Computed values

Crystal & Space group & experiment & Theory & Remark & Formation enthalpy [eV atom⁻¹] \\
\hline
Al4N3As & Amm2 & - & PBE+D2 & doubtful: it includes the strain energy of another functional's geometry & -0.9 \\
tetragonal SrNbO₂Se & P4/mmm, No. 123 & - & DFT (PBE) & doubtful: it includes the strain energy of another functional's geometry & -2.0 \\
Na2FeVF7 & Ima2 & - & PBE+U & - & -3.0 \\
orthorhombic LiHO & Pmc2₁, No. 26 & LiHO (P4/nmm): formation enthalpy -487.5 kJ/mol (298 K, reaction-solution calorimetry) & DFT (PBE) & - & -1.6 \\